First-principles data

Task: estimate the HSE result for Rb₂P₃N₃ (space group Fmmm, orthorhombic) (remark: doubtful: it includes the strain energy of another functional's geometry).
Answer: energy of mixing from RbN3 and RbP3 in the I4/mcm structure 163.8 meV/atom